| Formula | Symmetry | System | Method | Remark | Result |
|---|---|---|---|---|---|
| europium bismuth antimonide Eu2BiSb2 | Immm | - | PBEsol+SOC | - | electronic DOS in a window of about ±0.2 eV centered on the Fermi energy 1.921 states/eV per atom; maximum atom-resolved spin moment 6.483 μB; largest orbital moment magnitude on any atom 0.395 μB |
| sodium zinc fluoride Na3ZnF6 | R3 | on the lattice of Na3HgF6 | PBEsol | doubtful: the average over energy may be far from the value at the Fermi level itself, and can even change the other way | electronic DOS in a window of about ±0.2 eV centered on the Fermi energy 1.057 states/eV per atom |
| magnesium titanium indium nitride MgTi4InN2 | P-6m2 | - | MS-B86bl | - | electronic DOS in a window of about ±0.2 eV centered on the Fermi energy 0.571 states/eV per atom |
| L21 NbCo2Sn | - | - | PBEsol+SOC | - | electronic DOS in a window of about ±0.2 eV centered on the Fermi energy 1.281 states/eV per atom; maximum atom-resolved spin moment 0.849 μB; largest orbital moment magnitude on any atom 0.051 μB |
| SrAgBi intermetallic | I41md | at 2 GPa | rVV10 | - | electronic DOS in a window of about ±0.2 eV centered on the Fermi energy 0.345 states/eV per atom |
| Zr4NiCu intermetallic | Cmmm | on the lattice of Zr4PdCu | HSE06 | - | electronic DOS in a window of about ±0.2 eV centered on the Fermi energy 0.485 states/eV per atom |
| TiZnBi intermetallic | I4/mmm | +5.4% shear strain between [110] and [001] | AM05 | - | electronic DOS in a window of about ±0.2 eV centered on the Fermi energy 0.660 states/eV per atom; total energy per atom referenced to zero strain 7.917 meV/atom; stress in shear 2.371 GPa |
| YPdRhGe2 | I-4m2 | - | LAK | - | electronic DOS in a window of about ±0.2 eV centered on the Fermi energy 0.628 states/eV per atom |
| hafnium rhodium platinum silicide HfRhPtSi | I-4m2 | - | r2SCAN | - | electronic DOS in a window of about ±0.2 eV centered on the Fermi energy 0.584 states/eV per atom; mean Fermi speed 3.622 10⁵ m/s; direction-averaged Drude plasma frequency 4.147 eV; ρ × λ (directional average) 13.69 10⁻¹⁶ Ω m²; ρ × λ parallel to the c axis 13.72 10⁻¹⁶ Ω m² |
| tantalum niobium vanadium nitride TaNb2VN4 | P3m1 | - | SCAN | - | electronic DOS in a window of about ±0.2 eV centered on the Fermi energy 0.099 states/eV per atom |
| TiNbMoZn intermetallic | P4mm | -3% uniaxial strain along [001] | N12 | - | electronic DOS in a window of about ±0.2 eV centered on the Fermi energy 0.811 states/eV per atom; mean Fermi speed 2.925 10⁵ m/s; total energy per atom referenced to zero strain 7.603 meV/atom; uniaxial stress (tension positive) -4.924 GPa |
| calcium magnesium nitride Ca3MgN | Pm-3m | on the lattice of Sr3MgN | r²SCAN+D3(BJ) | - | electronic DOS in a window of about ±0.2 eV centered on the Fermi energy 0.639 states/eV per atom |
| Ta2NbRu intermetallic | P4/mmm | -0.75% biaxial strain in the (100) plane | SCAN | - | electronic DOS in a window of about ±0.2 eV centered on the Fermi energy 0.473 states/eV per atom; mean Fermi speed 5.933 10⁵ m/s; total energy per atom referenced to zero strain 2.171 meV/atom; ⟨σ∥⟩ (tension positive) -2.608 GPa |
| PtAg2 | I4/mmm | - | r2SCAN | - | electronic DOS in a window of about ±0.2 eV centered on the Fermi energy 0.348 states/eV per atom; mean Fermi speed 9.593 10⁵ m/s; direction-averaged Drude plasma frequency 7.423 eV; ωp (basal plane) 7.908 eV; ωp ∥ c 6.344 eV; ρ × λ (directional average) 9.136 10⁻¹⁶ Ω m² |
| VIrPd intermetallic | P63/mmc | - | mBEEF | - | electronic DOS in a window of about ±0.2 eV centered on the Fermi energy 1.067 states/eV per atom |
| Zr2Ag2GaAl | P-6m2 | - | LDA | - | electronic DOS in a window of about ±0.2 eV centered on the Fermi energy 0.835 states/eV per atom |